First-principles data

| Formula | Symmetry | System | Method | Remark | Result | measured |
|---|---|---|---|---|---|---|
| orthorhombic Ga₂BP₃ | Imm2, No. 44 | - | r2SCAN meta-GGA | - | lowest optical phonon at the zone centre (negative if imaginary) 112.7 cm⁻¹; mean lattice thermal conductivity at 300 K 48.83 W/(m K); mean lattice thermal conductivity at 300 K with a single isotope of each element 51.84 W/(m K) | - |
| cubic ZrPdCu₄ | F4̄3m, No. 216 | - | r2SCAN meta-GGA | - | volume 13.5 Å³ per atom | - |
| monoclinic Ba₃Pb₂SnS₆ | C2, No. 5 | - | r2SCAN meta-GGA | - | volume 30.2 Å³ per atom | - |
| monoclinic Lu₂HfZrN₂O₄ | C2, No. 5 | - | r2SCAN meta-GGA | - | density 9.161 g/cm³; mean distance to the nearest neighbour 2.125 Å; lattice constant a 9.815 Å; lattice constant b 5.737 Å; lattice constant c 5.552 Å; β of the conventional cell 124.4 ° | - |
| Li2SiS3 | Cc | - | GGA-PBEsol | - | mean electron mass 0.48 electron masses | - |
| monoclinic CuAgGa₂Br₈ | C2, No. 5 | - | r²SCANh | - | volume 31.9 Å³ per atom | - |
| orthorhombic CrB | - | [100]–[010] shear strain: +1.2% | SCAN+rVV10 | - | density of states within about 0.2 eV of the Fermi level 0.592 states/eV per atom; mean Fermi velocity 3.649 10⁵ m/s; energy relative to the unstrained cell 0.860 meV/atom; shear stress 2.801 GPa | - |
| cubic Lu₃Al | Pm3̄m, No. 221 | - | HSE06 hybrid DFT | doubtful: it includes the strain energy of another functional's geometry | energy of formation -0.18 eV per atom | - |
| CdGa4Bi4S | R3m | - | MACE-MPA-0 (machine-learned potential) | - | volume 31.3 Å³ per atom | - |
| monoclinic LaFCl₂ | C2/c, No. 15 | keeping the TbFCl₂ lattice | GGA-PBEsol | - | mean distance to the nearest neighbour 2.499 Å; mean distance from the La site to its 2 nearest neighbours 2.232 Å | - |
| tetragonal BeSe | P4₂/mnm, No. 136 | +2% uniaxial deformation along [001], cell otherwise fixed | r2SCAN meta-GGA | - | calculated smallest direct gap 3.643 eV | unstrained BeSe (zincblende, F-43m): smallest direct gap 5.5 eV (direct gap at zone centre) |
| cubic Mo₆AlGe | Pm3̄, No. 200 | - | HSE06 hybrid DFT | - | density of states within about 0.4 eV of the Fermi level 0.405 states/eV per atom | - |
| monoclinic Sr₃CoO₆ | C2/m, No. 12 | keeping the Ba₃CoO₆ lattice | r2SCAN meta-GGA | - | net moment 0.30 μB per atom | - |
| HgBe4SSe4 | R3m | - | GGA-PBEsol | - | mean electron mass 0.23 electron masses | - |
| cubic Sr₂ScSbO₆ | Fm3̄m, No. 225 | - | GGA-PBEsol | - | shear modulus (Hill average) 97.44 GPa; Young's modulus (Hill average) 241.9 GPa; elastic constant C11 308.4 GPa; elastic constant C12 79.65 GPa; elastic constant C44 87.54 GPa; highest zone-centre vibration of the computed cell 809.0 cm⁻¹ | - |
| cubic MnPt₃ | Pm3̄m, No. 221 | keeping the MnFe₃ lattice | r2SCAN meta-GGA | - | mean distance to the nearest neighbour 2.625 Å; mean distance from the Pt site to its 12 nearest neighbours 2.625 Å | - |
| Ca3AlGa2Si2NbO14 | C2 | +1% uniaxial strain along [100], other dimensions held | TASK | - | calculated band gap 4.87 eV | - |
| Ge5C3 | Cm | +2% biaxial strain in the (001) plane | HSE06 hybrid DFT | - | volume 14.6 Å³ per atom | - |
| rhombohedral Cd₃Mg₂STe₄ | R3m, No. 160 | - | GGA-PBEsol | - | energy of formation -0.60 eV per atom | - |
| tetragonal SrMgZnGa₂ | I4̄m2, No. 119 | (110) in-plane biaxial strain of +1.5%, no out-of-plane cell relaxation | r2SCAN meta-GGA | without LO-TO splitting | top optical phonon 237 cm⁻¹ | - |
| tetragonal Al₃Au₄Zn | P4/mmm, No. 123 | - | GAM | - | density of states within about 0.2 eV of the Fermi level 0.302 states/eV per atom | - |
| tetragonal NbZrCu₂ | P4mm, No. 99 | - | GGA-PBEsol | - | calculated band gap 0.00 eV | - |
| tetragonal BaAg₂SiSe₄ | I4̄2m, No. 121 | +0.5% isotropic strain within the (001) plane | GGA-PBEsol | doubtful: the gap is so narrow that the bands may be crossed or inverted | calculated smallest direct gap 0.860 eV | - |
| monoclinic SrV₂O₆ | C2/m, No. 12 | keeping the BaV₂O₆ lattice | HSE06 hybrid DFT | - | lowest optical phonon at the zone centre (negative if imaginary) 88.84 cm⁻¹ | - |